First-principles data

[rev-vdW-DF2] NaHS (sodium hydrogen sulfide) (P4/nmm): mean atomic volume = 18.9 Å³ per atom